We ran harmonic transition-state theory on rev-vdW-DF2 on SiCl$_3$N(CH$_3$)$_2$* → SiCl$_2$N(CH$_3$)$_2$* + Cl* on Si-terminated TiSi(210) (b < c < a) (remark: this method missed its lab check on barriers) and found that its log₁₀ of the forward rate constant k$_f$ (s⁻¹) at 200 °C is 8.1, its log₁₀ of the forward rate constant k$_f$ (s⁻¹) at 300 °C is 8.7, its log₁₀ of the forward rate constant k$_f$ (s⁻¹) at 400 °C is 9.0, its log10 of the reverse rate constant in s⁻¹ at 300 °C, per site at unit coverages is -3.7 and its log10 of the fraction of gas-phase collisions with the surface that lead to reaction at 300 °C is -1.5.

We ran HSE06 on r²SCAN geometries on an O atom (bonded to 4 Ga; 3.16 Å from the defect) at an O vacancy holding one H (charge -1; as H on metal; the missing O was bonded to 3 Ga; nearest metals Ga at 1.7 Å, Ga at 1.9 Å, Ga at 2.3 Å, Ga at 3.4 Å and Ga at 3.6 Å) in non-crystalline Ga$_2$O$_3$ (remark: such values missed their lab check; a learned potential made the glass; metals trap two of the electrons, and in HSE06 such forms are almost never as stable as charge +1) and found that its C_Q(¹⁷O) is -2.64 MHz.

We ran PBEsol on r²SCAN+rVV10 geometries on a freestanding (100)-oriented rutile TiO$_2$ (P42/mnm) film 6 cation layers thick (3 adsorbed HF per face in a 2×2 cell (54 Å²)) (remark: not checked against measurements) and found that its surface energy (mean of both faces, relative to the crystal and free HF at 0 K) is -0.32 J/m² and its adsorption energy per HF relative to the bare film (negative if favorable) is -1.277 eV.

When an O atom (bonded to 3 Hf at 2.06 to 2.11 Å; 4.9 Å into the monoclinic HfO2(001) from the electrode's outer plane) in a stack of Ti$_3$AlC–monoclinic HfO$_2$–Ti$_3$AlC junction with all three layers (001)-oriented is calculated with PBEsol ΔSCF on r²SCAN geometries (remark: atoms' shifts narrowly missed their lab check; one small model of the interface; the stack's own moments are left out; the oxide's binding energies are probably too high), the O 1s binding energy relative to the Fermi level, calibrated to one measured line is 531.73 eV.

We ran r²SCAN+rVV10 on Ir(111) with 25% of its top-layer atoms replaced by Au (remark: the added element's arrangement is assumed) and found that its d-band center ε$_d$ (top-layer Au, vs. E$_F$) is -4.14 eV and its d-band center ε$_d$ (top-layer Ir, vs. E$_F$) is -2.20 eV.

When the reaction Al(CH3)2* + F* + CH4(g) → Al(CH3)3* + HF(g) at a top Al atom (originally bonded to 5 F) on α-phase AlF$_3$(11-20) (A = 1.39 nm² per surface cell) is calculated with r²SCAN+rVV10 (remark: not checked against measurements; a state may be metastable; includes a rearrangement of the surface), the reaction energy of ligand uptake is 2.67 eV.

When gaseous GeCl2(NMe2)2 (name: dichlorobis(dimethylamino)germane) is calculated with r²SCAN-D4//ωB97X-D3(BJ) (remark: not checked against measurements), the VIE is 8.07 eV, the first adiabatic ionization energy is 7.79 eV, the electron affinity (adiabatic) is 1.07 eV and the vertical photodetachment energy of the anion is 2.43 eV.

When a gain peak (mostly the O-H stretch of OH bonded to Si; the lower in wavenumber of 2 such) in the infrared difference spectrum (after less before, reacting groups only, field normal to the surface, 20 cm-1 line width) of the step O-H* + SiH2I2 → O-SiH2I* + HI on (101) surface of α-cristobalite SiO$_2$ with 4.9 Q³ silanols/nm² (A$_{cell}$ = 1.6 nm²) is calculated with r²SCAN+rVV10 (remark: such values missed their lab check in r2SCAN+rVV10; the product may have lower forms), the harmonic vibrational frequency is 3693 cm-1.